DFT results

Calculations on BaPdBN (No. 129) with DFT (PBEsol) yield an average volume per atom of 15.9 Å³ per atom.